Al4InRu5 in P4/mmm | r2SCAN | cell volume per atom 13.9 Å³/atom
In2Ga4Te5Se in Cm, +1.5% biaxial strain in the (010) plane | r2SCAN+D3(BJ) | cell volume per atom 32.1 Å³/atom
AsK2Tl in Amm2 | HSE06 | cell volume per atom 36.7 Å³/atom
PbGe9 in I-4m2 | GFN1-xTB (tight binding) | cell volume per atom 25.8 Å³/atom
AlMnNb in P63/mmc, collinear AFM, moments changing sign from one (0001) plane to the next | HSE06 | cell volume per atom 16.5 Å³/atom
Mo2NbSi2Zr in Pmn21 | r2SCAN+SOC | cell volume per atom 16.1 Å³/atom
Cd4Hf3SnO12 in P-1, +1.5% uniaxial strain along [001] | PET-OMat-S (machine-learned potential) | cell volume per atom 12.8 Å³/atom
CdO4Sn3 in P4mm | rev-vdW-DF2 | cell volume per atom 18.0 Å³/atom
AlBa4Ga3Mg4 in I4mm | PBEsol | cell volume per atom 29.6 Å³/atom
BaCuS3Y in Cmcm | PBEsol | cell volume per atom 22.1 Å³/atom
Al2InN2Sb in P3m1 | PBEsol | cell volume per atom 16.9 Å³/atom
Cd2HgMg2S4Se in C2, C2 ordered phase, 61% dissimilar pairs | PET-OMAD-S (machine-learned potential) | cell volume per atom 19.6 Å³/atom